DFT results

In5P4As in C2/m; mBEEF; average DOS within approximately ±0.4 eV of the Fermi level: 0.464 states/eV per atom
Al3Ir2La in P6/mmm, point defect Y(La), 1 of 6 replaced; GGA-PBEsol; average DOS within approximately ±0.4 eV of the Fermi level: 0.555 states/eV per atom
Cu2Pt3Ba in P6/mmm; GGA-PBEsol; average DOS within approximately ±0.4 eV of the Fermi level: 0.518 states/eV per atom
Cu3NiTe4 in P-43m, P substituting for Te, 1 in 16; r²SCAN; average DOS within approximately ±0.4 eV of the Fermi level: 0.687 states/eV per atom
CuAgSbS4 in Imma, point defect V(Ag)^0, supercell size: 28 atoms; v2-sregTM; average DOS within approximately ±0.4 eV of the Fermi level: 0.391 states/eV per atom
InTe in Fm-3m; optB86b-vdW; average DOS within approximately ±0.4 eV of the Fermi level: 0.457 states/eV per atom
Al12WNb2Ti in Cmm2, point defect V(Nb)^0 (site 2 of 2), supercell size: 48 atoms; HSEsol; average DOS within approximately ±0.4 eV of the Fermi level: 0.171 states/eV per atom
Ba4GeP in Fddd, point defect Ga(Ge), 1 of 4 replaced; LDA; average DOS within approximately ±0.4 eV of the Fermi level: 0.949 states/eV per atom
Rh4Co3FeAs8 in Cm; GGA-PBEsol; average DOS within approximately ±0.4 eV of the Fermi level: 0.502 states/eV per atom; alloy formation enthalpy from the Pmn21 parent compounds CoRhAs2 and FeRhAs2: -3.137 meV atom⁻¹
Sn3Ni10 in P63/m, point defect Sb(Sn), 1 of 6 replaced; LDA; average DOS within approximately ±0.4 eV of the Fermi level: 1.185 states/eV per atom
CoHf6P2 in P31m; r²SCAN; average DOS within approximately ±0.4 eV of the Fermi level: 0.637 states/eV per atom
RuScK2O6 in Fm-3m, point defect Lu(Sc), 1 of 4 replaced; HSE06; average DOS within approximately ±0.4 eV of the Fermi level: 0.324 states/eV per atom
AuNb3N in R-3m, point defect Al(Au), 1 of 7 replaced; r²SCAN; average DOS within approximately ±0.4 eV of the Fermi level: 0.735 states/eV per atom
titanium (Ti) in P6/mmm, point defect Ni(Ti) (14-fold site), 1 of 36 replaced; SG4; average DOS within approximately ±0.4 eV of the Fermi level: 1.216 states/eV per atom
Al3Pd3PtGe in R3, point defect V(Pt)^0, supercell size: 32 atoms; GGA-PBEsol; average DOS within approximately ±0.4 eV of the Fermi level: 0.217 states/eV per atom
In6Bi2SbSe3 in C2/m; GGA-PBEsol; average DOS within approximately ±0.4 eV of the Fermi level: 0.351 states/eV per atom; G_VRH: 25.15 GPa; Young's modulus (Voigt–Reuss–Hill average): 65.57 GPa; ω_max(Γ) of the simulation cell: 159.4 1/cm; polycrystalline Poisson's ratio ν (Hill average): 0.303; longitudinal sound speed in the polycrystalline material: 3.430 km/s